Calculated properties

Q: What does harmonic transition-state theory on optB88-vdW//rev-vdW-DF2 give for surface decomposition of Mo(NO)* to Mo* + NO* over Mo(321) (remark: the same calculation in rev-vdW-DF2 missed its lab check on barriers)?
A: The log10 of the backward rate constant in s⁻¹ (300 °C, per site at unit coverages) is 9.7.

Q: What does r²SCAN+rVV10 give for a 4-layer stack of BN in Ab Ca Ac Cb stacking (sites lettered from the bottom, anions in capitals) (remark: not checked against measurements)?
A: The interlayer binding energy (per interface) is 21.20 meV/Å², the electrostatic potential step (vacuum above minus below) is 0.0 mV and the out-of-plane 2D polarization (positive upward) is 0.000 pC/m.

Q: What does PBEsol on rescaled r²SCAN geometries give for O at a vacancy trap on the Si sublattice of RuSi (Pm-3m) (O next to 1 Si) (remark: not checked against measurements)?
A: The binding energy of interstitial O to the vacancy (positive if they attract, without zero-point energy) is 0.96 eV and the binding energy of interstitial O to the vacancy (positive if they attract, with zero-point energy from r2SCAN) is 0.98 eV.

Q: What does r²SCAN+rVV10 give for polar orthorhombic (Pca21) HfO2 with Ca on 3.12% of the cation sites and compensating vacancies on 1.56% of the O sites ((111) film at +3% biaxial strain, one quasi-random Hf31CaO63 cell, uniform polarization reversal with oxygen crossing the cation planes, through Pbcm) (remark: this method missed its lab check; real films switch at far lower fields)?
A: The intrinsic coercive field from the path's steepest slope (forward) is 19.0 MV/cm and the intrinsic coercive field from the path's steepest slope (backward) is 17.7 MV/cm.

Task: estimate the DFT-PBEsol result for GaN (wurtzite), Y content 8.33% of cation sites ((0001) film at +2% biaxial strain, one quasi-random Ga44Y4N48 cell) (remark: not checked against measurements).
Answer: static permittivity perpendicular to c (at fixed strain) 11.37 and static permittivity along c (at fixed strain) 12.85

Q: What does r²SCAN with HSE06 band edges give for Ag incorporated on the Al sublattice (Ag_Al) in w-AlN (remark: a further charge may be stable)?
A: The highest stable charge is 1 e and the lowest stable charge is -2 e.

Q: What does PBE0-D3(BJ) give for the gas-phase reaction Mo(CO)5(NCMe) → Mo(CO)4(NCMe) + CO (NCMe: acetonitrile) (remark: this method missed its lab check)?
A: The bond dissociation enthalpy at 298 K is 159.7 kJ/mol and the reaction entropy at 298 K and 1 bar is 169 J/(mol K).

Q: What does rev-vdW-DF2 give for the HI(a) → H(a) + I(a) dissociation step on the Al/Ni-terminated NiAl(110) facet (remark: this method missed its lab check; no saddle, as the path falls straight to the products)?
A: The energy of the proposed path's top above the adsorbed reactant is 0.00 eV and the energy of the proposed path's top relative to the gas-phase reactant is -0.36 eV.

Task: estimate the rev-vdW-DF2 result for the reaction Co(iPr-amd)* → Co* + iPr-amd* on Co/Si-terminated CoSi(100) (iPr-amd: N,N'-diisopropylacetamidinate) (remark: this method missed its lab check; DFT didn't follow the whole path).
Answer: activation barrier from the adsorbed reactant 1.38 eV

Task: estimate the PBE0-D3(BJ)/SMD//B3LYP-D4 result for Ge–Si bond cleavage in GeHF2-SiH3 (a cluster model of SiGe) by HF in aqueous solution (3 further explicit waters, etchant at 1 mol/L, direct path with no adduct) (remark: this method missed its lab check).
Answer: Gibbs energy of the reactant complex relative to the separated reactants (25 °C) 22.2 kJ/mol, Gibbs energy of the transition state relative to the separated reactants (Ge-F forms, Ge-Si breaks and 3 H transfers, 25 °C) 181.4 kJ/mol and Gibbs energy of the product complex relative to the separated reactants (25 °C) 14.5 kJ/mol

Task: estimate the r²SCAN+rVV10//rev-vdW-DF2 result for AlH(N(CH3)3)* → Al(N(CH3)3)* + H* on Ru(0001) (remark: this method puts whole depositions too far uphill).
Answer: reaction energy (each species adsorbed separately) -0.04 eV

Q: What does DFT-r2SCAN give for N on O's site next to interstitial H in HfO2 (Pca21) (in its lowest form at each charge) (remark: not checked against measurements)?
A: The relaxation volume (charge +2, Fermi level at the valence band top) is 6.8 Å³, the relaxation volume (charge +2, Fermi level at the conduction band bottom) is 10.4 Å³, the slope of the formation energy with tensile biaxial strain in the (001) plane (charge +2, Fermi level at the valence band top) is -102 meV/% and the slope of the formation energy with tensile strain under uniaxial stress along [100] (charge +2, Fermi level at the valence band top) is -24 meV/%.

Q: What does DFT-r2SCAN give for 4H-SiC (P63mc) with B on 6.25% of the Si sites (3.0×10²¹ cm⁻³) (periodic array of neutral dopants, site beside 4 C (hexagonal), at the undoped r2SCAN lattice, site symmetry 3m, no spin-orbit coupling) (remark: the same calculation in HSE06 missed its lab check; another form is close in energy, and other methods may prefer it)?
A: The optical effective mass along c (undoped host with as many holes in rigid bands) is 1.08 m_e and the optical effective mass perpendicular to c (undoped host with as many holes in rigid bands) is 1.16 m_e.

Q: What does PBEsol ΔSCF on r²SCAN geometries give for P incorporated on the Ge sublattice (P_Ge) in zinc-blende Si0.5Ge0.5 (an ordered alloy, charge +1, atom: Ge with 4 Si at 2.40 to 2.42 Å, 3.9 Å from the defect) (remark: such values missed their lab check; one k-point can split like atoms by about 0.3 eV)?
A: The core-level Ge 2p binding-energy shift (relative to the perfect crystal) is 0.29 eV.

Task: estimate the r²SCAN+rVV10 result for layered hexagonal (held flat) Al0.67Sc0.33N with Be on 18.8% of the cation sites and compensating vacancies on 6.25% of the N sites (stress-free, one quasi-random Al23Sc16Be9N45 cell).
Answer: mean Bader charge of Al 2.50 e, mean Bader charge of Sc 1.87 e, mean Bader charge of Be 1.73 e and mean Bader charge of N -2.29 e

Q: What does LAK on r²SCAN geometries give for an In atom (bonded to 5 O; 3.89 Å from the defect) at an O vacancy holding one H (charge +1; as H on metal; the missing O was bonded to 1 In, 1 Ga and 1 Zn; nearest metals Zn at 1.9 Å, Ga at 2.0 Å, In at 2.2 Å, Ga at 2.6 Å and Ga at 2.9 Å) in amorphous-phase InGaZnO4 (remark: such values missed their lab check, which had only other elements; a learned potential made the glass)?
A: The quadrupole coupling C_Q of ¹¹⁵In is 303 MHz.